Formula	System	Theory	Remark	log10(R_Ru(0001)/R_ZrO2) for uptake at 150 °C	log10(R_Ru(0001)/R_ZrO2) for uptake at 250 °C
bare Ru(0001) surface against a hydroxylated ZrO2(-111) surface of the monoclinic phase, with 4.5 bridging OH per nm²	initial uptake of tricarbonyl(trimethylenemethane)ruthenium after the inhibitor butylphosphonic acid (100 Pa; a layer with a one-molecule gap in each cell wherever it stays), precursor pressure of 10 Pa	transition-state theory on optB88-vdW//r²SCAN+rVV10 (no better than guessing on published processes)	r2SCAN+rVV10 missed its lab check on sticking probabilities; first steps on ideal surfaces, not a film's selectivity; this approach missed its lab check on selectivity; uptake on Ru(0001) is rough; uptake on ZrO2 is rough	-1.5	-1.4